- tetragonal LaInO (P4/nmm): HSE06 hybrid DFT computed band gap 0.0 eV
- orthorhombic MnFeAl$_4$ (Cmmm), spin-unpolarized: r2SCAN meta-GGA volume 13 Å³/atom
- Bi13O20 (P23): r²SCAN+rVV10 density 9.40 g/cm³, energy above competing phases 25 meV/atom, cohesive energy 4.04 eV/atom
- rhombohedral Ca$_2$Pd$_3$Al (R$\bar{3}$m): r²SCAN+rVV10 shear modulus 39 GPa, Young's modulus 104 GPa
- monoclinic InAsTe$_3$ (P2$_1$/c): r²SCAN+rVV10 shear modulus 9 GPa, Young's modulus 22 GPa
- rhombohedral In$_3$CrO$_6$ (R$\bar{3}$): r2SCAN meta-GGA formation energy -2.0 eV/atom
- rhombohedral InGeTe$_3$ (R$\bar{3}$): optB86b-vdW density 5.97 g/cm³, energy above competing phases 9 meV/atom
- monoclinic ordered CuAlTe$_{1.5}$Se$_{0.5}$ (C2): r2SCAN meta-GGA formation energy -0.5 eV/atom